compound  space group  case  method  remark  result
FeCo2Al3  P4/mmm  (101) surface, 8.0 Å film  PBEsol  -  surface energy 2.81 J/m²
Sc2AsSb  P4/mmm  (110) face, 16.9 Å thin film  PET-OMat-S (machine-learned potential)  -  surface energy 0.49 J/m²
NbTi5O12  C2/m  neutral vacancy on the Ti sublattice (site 3 of 3), 36-atom supercell, referenced to the pure elements  MACE-MPA-0 (machine-learned potential)  -  E_f 7.96 eV
Fe8N  I4/mmm  (101) surface, 12.4 Å film  HSE06  -  work function 4.52 eV
Y4ZnAl3  P4/mmm  (110) face, 7.5 Å thin film  LDA  -  work function 3.29 eV
V2WMoS8  P-6m2  neutral antisite Mo on the vanadium sublattice, 36-atom supercell  rVV10  -  DOS near E_F (about ±0.4 eV) 0.313 states/eV per atom; spin polarisation of the electronic states near the Fermi level -14.52 %; total spin moment per cell 2.51 Bohr magnetons; largest on-site spin moment 0.766 Bohr magnetons
Ba2FeNbO6  Fm-3m  Cl substituting for O, 1 in 24  r2SCAN+rVV10  not the ground state; doubtful: the run may have ended in a false, metastable or unconverged electronic or spin state  calculated largest eigenvalue gap in the neighborhood of the Fermi level 0.887 eV; calculated energy gap between occupied and unoccupied states 0.000 eV
CaSe2O5 (calcium diselenite)  C2/c  (001) face, 13.4 Å thin film  rev-vdW-DF2  -  conduction band minimum below the vacuum level 3.06 eV
Sr4Sn3Si  Pmm2  -  r2SCAN  -  lattice constant a 4.427 Å; b-axis lattice constant 5.030 Å; lattice parameter c 11.91 Å; crystallographic density D_x 4.599 g cm⁻³; average nearest-neighbour interatomic distance 3.126 Å; Si–neighbour distance averaged over the 2 closest atoms 2.780 Å
Ru5Pt  P-62m  Au on the Ru site (next to 3 Pt and 9 Ru), 1 out of 30  HSE06  -  DOS near E_F (about ±0.4 eV) 0.714 states/eV per atom
Bi2Si3O9  P63/m  Sb on the Bi site, 1 out of 4  vdW-DF-cx  -  calculated largest eigenvalue gap in the neighborhood of the Fermi level 3.866 eV; calculated energy gap between occupied and unoccupied states 3.866 eV
La2CeSn3Bi6  C2/m  -  LDA  -  DOS near E_F (about ±0.4 eV) 0.802 states/eV per atom
FeRh4Co  Pmmm  neutral Fe-on-Rh antisite (next to 4 Fe and 8 Rh), 48-atom cell, from the pure elements  PBEsol  doubtful: the cell isn't fully relaxed  E_f 0.19 eV
ScGeO  P4/nmm  (100) face, 9.2 Å thin film  HSE06  -  work function 3.59 eV
BiGaO3  P21/c  Mg on the Ga site, 1 out of 8  r2SCAN+D3(BJ)  -  total spin moment per cell 1 Bohr magnetons; largest on-site spin moment 0.192 Bohr magnetons
Ba3Zn2Pb4  C2/m  -  PBEsol  -  DOS near E_F (about ±0.4 eV) 0.360 states/eV per atom